DFT results

Crystal, Space group, System, Functional, Remark, Formation energy [eV/atom]
Al₄PN₃, Pm-3m, -, LAK, -, -0.53
AuAg4Zn4, I4/mmm, -, DFT-PBEsol, -, -0.09
Sc₄RuCo, I422, -, hybrid DFT (HSE06), doubtful: it includes the strain energy of another functional's geometry, -0.31
ScZrSi, P4/nmm, -, MACE-MPA-0 (machine-learned potential), -, -0.62
Mg₃Sc₂SiO₈, Cm, -, SCAN+rVV10, doubtful: it includes the strain energy of another functional's geometry, -3.36
HfZrSn, P-62m, -, hybrid DFT (HSE06), doubtful: it includes the strain energy of another functional's geometry, -0.51
InSbTe₂, R3m, -, DFT-PBEsol, -, -0.12
ordered Mg₀.₅Cd₀.₂₅Hg₀.₂₅Se, Cm, -, r2SCAN+rVV10+SOC, doubtful: it includes the strain energy of another functional's geometry, -0.96
Cs2PbZn2S4, C2/m, -, DFT-PBEsol, -, -0.92
Ti₂Pt₂Pd, P4/mbm, -, r2SCAN+SOC, doubtful: it includes the strain energy of another functional's geometry, -0.85
Cr3Si-type V₃Pt, -, -, hybrid DFT (HSE06), -, -0.53
RbScTl₂Cl₆, R3, -, MACE-MPA-0 (machine-learned potential), -, -1.79
Al3Ga2N3As2, C2, -, DFT-PBEsol, -, -0.57
Ca2AlBiO6, P21/c, -, DFT (r2SCAN), -, -2.51
Ag₂Au₆Ga₂Sb, Cm, -, hybrid DFT (HSE06), -, -0.05
ordered In₂SSe₁.₅Te₀.₅, Pm, -, r2SCAN+D3(BJ), -, -0.64
ordered TiS₀.₅Te₁.₅, Pm, "two-dimensional (2D) nanosheet, 1 ML", HSE06+D3(BJ), doubtful: it includes the strain energy of another functional's geometry, -0.82
Mo4SeS2Te5, Cm, -, rev-vdW-DF2, -, -0.44
ordered Cd₀.₅Hg₀.₅Se₀.₅Te₀.₅, Pmc2₁, -, OFR2, -, -0.37
ordered Sn₀.₆Si₀.₃Ge₀.₁, Cm, -, N12, doubtful: it includes the strain energy of another functional's geometry, 0.13
Sr4SnO6, R-3c, -, MS2, -, -2.69
PoBiBr, P3m1, "sheet, 1 layer", rVV10, -, -0.43
Ru₂Cu₃Pt₅Al₄, Amm2, -, DFT-PBEsol, -, -0.27
Ca₂Mn₂P₂N, C2/m, -, DFT-PBEsol, -, -1.02